Simulation summary

DFT-PBE run on ZrIBr (R-3m, No. 166) finished: calculated minimum vertical gap of the isolated monolayer minus its band gap = 0.58 eV, depth of the highest occupied state below the vacuum level in an isolated layer = 3.60 eV, vacuum level difference across the freestanding monolayer = 0.42 eV, calculated band gap increase from bulk to freestanding monolayer = 0.52 eV, isolated-layer net areal moment density m/A = 0 μB per nm²
r²SCAN+rVV10 run on LiMg₃S₂Br₃ (P3m1, No. 156) finished: calculated minimum vertical gap of the isolated monolayer minus its band gap = 0.00 eV, depth of the highest occupied state below the vacuum level in an isolated layer = 6.35 eV, vacuum level difference across the freestanding monolayer = 2.88 eV, calculated band gap increase from bulk to freestanding monolayer = -0.94 eV, exfoliation energy = 21.5 meV/Å^2
r²SCAN+rVV10 run on Ca₂CuO₂Br₂ (I4/mmm, No. 139) finished: calculated minimum vertical gap of the isolated monolayer minus its band gap = 0.53 eV, depth of the highest occupied state below the vacuum level in an isolated layer = 5.90 eV, vacuum level difference across the freestanding monolayer = 0.00 eV, calculated band gap increase from bulk to freestanding monolayer = 0.00 eV, isolated-layer net areal moment density m/A = 0 μB per nm²
r²SCAN+rVV10 run on CuBr-IV finished: calculated minimum vertical gap of the isolated monolayer minus its band gap = 0.00 eV, depth of the highest occupied state below the vacuum level in an isolated layer = 5.43 eV, vacuum level difference across the freestanding monolayer = 0.00 eV, calculated band gap increase from bulk to freestanding monolayer = 0.69 eV, isolated-layer net areal moment density m/A = 0 μB per nm²